First-principles data

| Crystal | Space group | System | Theory | Remark | Result |
|---|---|---|---|---|---|
| Si(100)-(2×1), with one H on each dimer atom versus amorphous SiO2 with 4.1 OH per nm² | - | initial uptake of bis(ethylbenzene)molybdenum with no inhibitor, precursor at 10 Pa | transition-state theory on HSE06-D3(BJ)//r²SCAN+rVV10 (no better than guessing on published processes) | r2SCAN+rVV10 missed its lab check on sticking probabilities; first steps on ideal surfaces, not a film's selectivity; one patch of a glass that a learned potential made; the limits are for a further step that takes 1 s or no time; the slab has a lower form; this approach missed its lab check on selectivity; uptake on H-terminated Si is rough; uptake on SiO2 is rough | lower bound on log10 of the ratio of the uptake rate on H-terminated Si to that on SiO$_2$ at 150 °C -12.7; lower bound on log10 of the ratio of the uptake rate on H-terminated Si to that on SiO$_2$ at 250 °C -12.8; lower bound on log10 of the ratio of the uptake rate on H-terminated Si to that on SiO$_2$ at 350 °C -11.0; log10 uptake rate ratio (H-terminated Si/SiO$_2$, 150 °C, upper bound) -5.3; log10 uptake rate ratio (H-terminated Si/SiO$_2$, 250 °C, upper bound) -1.6; log10 uptake rate ratio (H-terminated Si/SiO$_2$, 350 °C, upper bound) 0.9 |
| amorphous InGaZnO$_4$ with a low mass density of 5.53 g cm⁻³ | - | O atom (bonded to 1 Ga and 2 Zn; 3.77 Å from the defect) at an O vacancy holding one H (charge +1; as H on metal; the missing O was bonded to 2 In and 1 Zn; nearest metals In at 2.1 Å, In at 2.1 Å, Zn at 2.7 Å, Zn at 3.6 Å and Zn at 3.6 Å) | HSE06 on r²SCAN geometries | such values missed their lab check; a learned potential made the glass | ¹⁷O C_Q 5.37 MHz |
| a 3-layer stack of GaSe in AbbA CaaC AbbA stacking | - | sites lettered from the bottom, anions in capitals | r²SCAN+rVV10 | not checked against measurements | layer 2 contribution to the CBM (layers counted from the bottom) 42 %; layer 3 contribution to the CBM (layers counted from the bottom) 29 % |
| α-cristobalite SiO$_2$(101) with a surface Si–CH$_3$ density of 4.9 nm⁻² | - | F atom (in F5W; bonded to W; one of 5 alike) of reacted WF6 (split into CH3F5W (with CH3 from the slab, with no bond to the surface) and F (on Si)), at a coverage of 0.61/nm² | r²SCAN on r²SCAN+rVV10 geometries | other products may be lower | ground-state q$_{Bader}$(F) -0.59 e; Bader atomic charge q(F) in the core-hole final state, hole charge counted 0.06 e; gain in QTAIM electron population of the adsorbate due to the core hole (exaggerates the charge transfer) 0.24; initial-state ΔBE(F 1s) range across like atoms (max − min) 0.21 eV |
| Mn substituting for Sc at the Σ5 (310)[001] symmetric tilt grain boundary in L1_2-Al$_3$Sc | - | Sc-site substitution, d = 2.2 Å from the GB plane, GB area per solute 1.06 nm² | DFT-r2SCAN | not checked against measurements | bulk-to-segregation-site energy difference for the solute, substitutional in bulk Al$_3$Sc as reference (negative = exothermic segregation) -0.29 eV |
| ZrO$_2$ (zirconium(IV) oxide) | P4$_2$/nmc | tetragonal structure, in shear on (010) along [100], other stresses relaxed | RPBE | the same calculation in r2SCAN missed its lab check; in r2SCAN an instability sets in before the peak | ideal shear strength τ$_{max}$ (first peak of true stress vs. strain) 15.5 GPa |
| beta-trisilicon tetranitride | - | platinum in an interstitial position, charge -1, spin 1/2, about C3h symmetry, nucleus: Pt with 9 N at 2.55 to 2.93 Å and 3 Si at 2.58 Å, part of the defect and with the most spin | r²SCAN on HSE06 geometries | this charge is never the stable one | Voronoi spin population of the atom 0.350 electrons |
| single Ru adatom on a pseudomorphic Co monolayer on Ru(0001) | - | - | transition-state theory on r²SCAN+rVV10 with PBEsol's prefactor | not checked against measurements; a lower site may have been missed; the adatom is metastable, as it's lower once it enters or rearranges the surface; it's partly embedded in the top layer; functionals disagree on its spin; the added element's arrangement is assumed; the prefactor is assumed, and may be tenfold off | site-exchange rate per path with a top-layer atom, 25 °C 55 s⁻¹; site-exchange rate per path with a top-layer atom, 100 °C 9100 s⁻¹; site-exchange rate per path with a top-layer atom, 250 °C 3.1e+06 s⁻¹; site-exchange rate per path with a top-layer atom, 400 °C 7.7e+07 s⁻¹ |
| an O vacancy in a stack of monoclinic HfO2(010) between W(110) electrodes with 5.6 more O per nm² | - | 9.0 Å from the electrode's outer plane at interface 1, in the monoclinic HfO2, at a site bonded to 3 Hf, 9.4×10¹³ per cm² | DFT-HSE06 | one site in one model; another charge is nearly as low | charge state at the electrode Fermi level 0.00 e; change in the electrode's Bader electron count caused by the defect 0.00; shortest distance across the vacancy, Hf-Hf 3.28 Å |
| wurtzite Ga0.75Sc0.25N with Y on 8.33% of the cation sites | - | stress-free, one quasi-random Ga32Sc12Y4N48 cell, lowest unconstrained path found for polarization reversal in 48 formula units | HSE06 on r²SCAN+rVV10 geometries | not checked against measurements | barrier height for polarization switching 71.7 meV per formula unit |
| [ZrF(OH)$_3$(H$_2$O)$_2$](aq) + HF(aq) = [ZrF$_2$(OH)$_2$(H$_2$O)$_2$](aq) + H$_2$O | - | - | r²SCAN-D4/SMD//B3LYP-D4 with no outer waters | not checked against measurements, and ωB97M-V/SMD's mean absolute error on binding constants is 8.1 log units | common logarithm of the reaction equilibrium constant at 25 °C 11.5 |
| Hf$_{0.5}$Zr$_{0.5}$O$_2$:Al (Pca2₁, 12.5% cation-site substitution, 3.12% of O sites vacant for charge balance) | - | cell and ions relaxed to zero stress, single Hf$_{14}$Zr$_{14}$Al$_4$O$_{62}$ SQS cell, single-domain state, 1 along the long axis, 3 along P measured from the fluorite phase | DFT-PBEsol | not checked against measurements; a more distorted form of the stress-free polar phase is lower; linear only in small strains | elastic stiffness coefficient c11 (Voigt notation) 294 GPa; elastic stiffness coefficient c22 (Voigt notation) 354 GPa; elastic stiffness coefficient c33 (Voigt notation) 340 GPa; elastic stiffness coefficient c23 (Voigt notation) 114 GPa; elastic stiffness coefficient c13 (Voigt notation) 93 GPa; elastic stiffness coefficient c12 (Voigt notation) 116 GPa |
| gas-phase oxidative addition IrCp(CO) + SiH2Cl2 → IrH(SiHCl2)Cp(CO) | - | - | ωB97X-D3(BJ) | - | entropy of activation at 298 K and 1 bar relative to the separated reactants on the triplet path -170.5 J/(mol K); zero-point correction to the triplet barrier height measured from the separated reactants -1.1 kJ/mol |
| monoclinic HfO2 | P21/c | Pd on Hf's site, charge -2, atom: O with 1 Pd at 1.97 Å and 2 Hf at 1.99 to 2.12 Å, 2.0 Å from the defect | DFT-r2SCAN | - | O Bader charge q (ground state) -1.16 e; defect-induced change in the Bader charge on oxygen 0.13 e |
| elemental silicon-I | - | substitutional chromium dopant, charge 0, spin 1, about Td symmetry, nucleus: Cr with 4 Si at 2.44 to 2.45 Å, part of the defect and with the most spin | DFT-HSE06 | transition-metal guests' couplings missed their lab check; may be spin-contaminated; the orbital term is left out, and may be large | smallest-magnitude principal value of the ⁵³Cr hyperfine tensor 10.2 MHz; second-strongest principal component of the chromium-53 hyperfine interaction 10.2 MHz; largest-magnitude principal value of the ⁵³Cr hyperfine tensor 10.2 MHz; core-electron part of the ⁵³Cr isotropic HFCC 95.1 MHz |
| wurtzite AlN with Mg replacing Al at the 180° domain wall on (21$\bar{3}$0) | - | an IDB* broken by a kink at every 2.5 cells, which steps forward by shifting these kinks along, carrying one defect of charge -1 on every 82 Å² of wall | LDA on r²SCAN+rVV10 geometries | not checked against measurements; uncorrected for its images' field, which can attract the wall | activation energy for the domain wall to step through the defect (easier direction) 0.859 eV; E$_a$ for the wall step through the defect, harder direction 0.867 eV; overall DW propagation barrier across the defect site (easier direction) 1.072 eV; overall activation energy for the domain wall to cross the defect, harder direction 1.139 eV |
| additional zinc atom in the amorphous LaAlO$_3$ matrix | - | charge 0 e, most stable site in each amorphous cell, cell-averaged | DFT-r2SCAN | not checked against measurements; a learned potential made the glass | dissolution energy relative to bulk Zn 1.58 eV; E$_{sol}$ vs. isolated Zn atom 0.10 eV |
| the gas-phase dissociative ionization e⁻ + SeF → Se + F⁺ + 2 e⁻ | - | - | ωB97M-V//ωB97X-D3(BJ) | not checked against measurements | thermochemical threshold E$_{th}$(0 K) 20.87 eV |
| Al(CH$_3$)BrCl* → Al(CH$_3$)Cl* + Br* on the Al-terminated Al$_3$Ta(110) surface | - | - | harmonic transition-state theory on optB88-vdW//rev-vdW-DF2 | the same calculation in rev-vdW-DF2 missed its lab check on barriers | log10 k$_{fwd}$ (s⁻¹) at 200 °C 8.4; log10 k$_{fwd}$ (s⁻¹) at 300 °C 9.2; log10 k$_{fwd}$ (s⁻¹) at 400 °C 9.7; log10(k$_{rev}$/s⁻¹) at 300 °C, per site at unit coverages 12.1; log10 of the reactive sticking probability at 300 °C 0.0 |
| pristine TiN(100) | - | 1-hexyne adsorbed, in-plane cell area 1.16 nm², pressure of the gas 10 Pa | transition-state theory on optB88-vdW//r²SCAN+rVV10 | not checked against measurements | log10(equilibrium coverage) of the molecularly adsorbed species at 250 °C, as a fraction of sites and with reactions neglected -5.2 |
| amorphous In-Ga oxide (In:Ga = 1:1) | - | In atom (neighbours O at 2.12, 2.17, 2.18, 2.22 and 2.58 Å; nearest metal Ga at 3.30 Å; 1.95 Å from the defect) with the most spin in its sphere at an O vacancy (charge +1; the missing O was bonded to 2 In and 1 Ga; nearest metals In at 1.9 Å, In at 2.0 Å, Ga at 2.3 Å, Ga at 3.6 Å and Ga at 3.6 Å) | DFT-r2SCAN | not checked against measurements; a learned potential made the glass; this method's Ga and In couplings were 30 to 70% too small in two measured radicals; the isotropic part lacks core polarization; this form is never the stable one in HSE06 | Fermi contact term for ¹¹⁵In 3525 MHz; ¹¹⁵In hyperfine interaction along the principal axis of weakest coupling 3459 MHz; A$_{mid}$(¹¹⁵In) (hyperfine principal value of intermediate magnitude) 3463 MHz; principal hyperfine parameter A$_{ii}$ of ¹¹⁵In (largest in magnitude) 3654 MHz |
| clean (001) surface of silicon with 2×1 periodicity | - | reaction SiH3CH3(g) → SiH2CH3* + H* (dissociative adsorption) at the two atoms of one dimer (bare Ge and bare Ge), cell cross-section 2.36 nm² parallel to the surface | transition-state theory on HSE06-D3(BJ)//r²SCAN+rVV10 | r2SCAN+rVV10 missed its lab check on barriers | log rate (base 10, s⁻¹ per free site) with the gas at 1 Torr as the initial state, at 400 °C 1.7; log rate (base 10, s⁻¹ per free site) with the gas at 1 Torr as the initial state, at 600 °C 1.9; log rate (base 10, s⁻¹ per free site) with the gas at 1 Torr as the initial state, at 800 °C 2.0; log rate (base 10, s⁻¹ per free site) with the gas at 1 Torr as the initial state, at 1000 °C 2.2; log10 of the rate coefficient in s⁻¹ for crossing the barrier out of the adsorbed state at 400 °C 7.7; log10 of the rate coefficient in s⁻¹ for crossing the barrier out of the adsorbed state at 600 °C 8.7 |
| Si$_3$Ge in the P-4m2 structure with 12.5% Te occupancy of the Ge sublattice (1.5×10²¹ cm⁻³) | - | neutral dopants arranged periodically in an ordered alloy, fixed undoped r2SCAN cell, without spin-orbit interaction | LAK on r²SCAN geometries | the same calculation in HSE06 missed its lab check; the mass is rough, as the band is strongly mixed; the sampled k-points may miss some valleys | electron optical mass 0.510 m0; intraband plasma frequency 2.86 eV |
| the gas-phase reaction CoCp(CO)2 + Si(OH)4 → Co(OSi(OH)3)(CO)2 + CpH | - | second reactant: a molecular model of a silanol, in a model with no Si-H; surface modeled: silica | ωB97M-V//ωB97X-D3(BJ) | not checked against measurements; the new group bends back onto the metal, which a surface may not allow | Δ$_r$H(298 K) 79.0 kJ/mol; Gibbs free energy of reaction at 100 °C and 1 bar 68.4 kJ/mol; Gibbs free energy of reaction at 200 °C and 1 bar 66.4 kJ/mol; Gibbs free energy of reaction at 300 °C and 1 bar 64.5 kJ/mol; Gibbs free energy of reaction at 400 °C and 1 bar 62.7 kJ/mol |
| 4H-carborundum | - | copper incorporated on the silicon sublattice, 4H polytype, charge -2, spin 1/2, on the hexagonal site of Si, about Cs symmetry, nucleus: Cu with 4 C at 2.01 to 2.05 Å, part of the defect and with the most spin | PBEsol on HSE06 geometries | - | Voronoi spin population of the atom 0.321 electrons |
| In-Ga-Zn oxide (amorphous, 1:2:1 metal atomic ratio) | - | O atom (bonded to 1 Ga and 2 Zn; to 1 Ga and 3 Zn without the defect; 2.41 Å from the defect) at interstitial H (charge +1; as a hydroxyl; nearest metals Zn at 2.3 Å, Ga at 2.5 Å, In at 2.7 Å, Zn at 2.8 Å and Ga at 3.0 Å) | HSE06 on r²SCAN geometries | such values missed their lab check; a learned potential made the glass; includes a lasting rearrangement of the glass | ¹⁷O C_Q 4.74 MHz |
| In$_2$O$_3$ with an amorphous structure | - | In atom (neighbours O at 2.09, 2.13, 2.15, 2.19, 2.24 and 2.47 Å; nearest metal In at 3.27 Å; 5.08 Å from the defect) at an O vacancy (charge +1; the missing O was bonded to 4 In; nearest metals In at 2.0 Å, In at 2.3 Å, In at 2.4 Å, In at 2.8 Å and In at 4.0 Å) | HSE06 on r²SCAN geometries | a learned potential made the glass; it may ionize in a larger cell; this form is never the stable one in HSE06 | local s spin magnetization inside the PAW sphere 0.004 electrons; spin-up minus spin-down p occupancy of the atom's PAW sphere 0.003 electrons; d-orbital spin population in the atom's PAW sphere 0.002 electrons |
| gallium-doped Al$_{0.67}$Sc$_{0.33}$N, hexagonal BN-like polymorph with planarity enforced, 16.7% cation-site doping | - | on a wurtzite-phase (0001) template at +3% epitaxial strain, single quasirandom Al$_{24}$Sc$_{16}$Ga$_8$N$_{48}$ supercell | HSE06 on r²SCAN+rVV10 geometries | this method missed its lab check | calculated energy gap (counting any defect levels) 2.75 eV |
| one P atom on free-standing monolayer h-BN with a divacancy | - | in its as-landed position | HSE06-D3(BJ) on r²SCAN+rVV10 geometries | bonds of the sheet break open | M$_{tot}$ (spin) 1 μ_B; calculated occupied–unoccupied gap at the Brillouin-zone centre (70-atom periodic sheet) 1.93 eV |
| Cu | Fm-3m | solute Mo on the (100) surface, unreconstructed, with the step along [011], on the vicinal (9 -1 1) surface with terraces 11.4 Å wide, one Mo per 7.6 Å of step, with Mo in place of a top-layer Cu atom in the terrace's middle | r²SCAN+rVV10 on rescaled PBEsol geometries | relaxed with another moment than this method's | Mo site moment, m(Mo) 2.6 μ_B |
| HfZrO$_4$ (hafnium zirconate) | Cmmm | bromine incorporated on the oxygen sublattice, 4g site, 1 × Hf + 2 × Zr at avg. 2.10 Å | DFT-HSE06 | a lower state may be missing; a charge may not be stable; the host's gap may be too narrow; this method missed its lab check | (0/+1) defect level above the top of the valence band 4.97 eV; (0/+1) defect level below the bottom of the conduction band 0.35 eV; (-1/0) defect level above the top of the valence band 5.00 eV; (-1/0) defect level below the bottom of the conduction band 0.31 eV |
| free pair of neutral boron and molybdenum atoms | - | lowest-energy state found, ratio of the interatomic potential to the unscreened nuclear repulsion | scalar-relativistic r²SCAN | not checked against measurements | screening function Φ(R = 0.4 Å) 0.114; screening function Φ(R = 0.45 Å) 0.0929; screening function Φ(R = 0.5 Å) 0.0765; screening function Φ(R = 0.6 Å) 0.0532; screening function Φ(R = 0.7 Å) 0.0371; screening function Φ(R = 0.8 Å) 0.0252 |